Computed values

## V3CuN (Pm-3m, #221)
DFT-LDA results
lowest ω_opt(Γ) (< 0 if imaginary): 174.4 1/cm

## KH2N (P21/m, #11)
AM05 results
lowest ω_opt(Γ) (< 0 if imaginary): 78.44 1/cm
one-third of the trace of the high-frequency dielectric tensor: 2.676
n_avg (long-wavelength limit, mean over directions): 1.636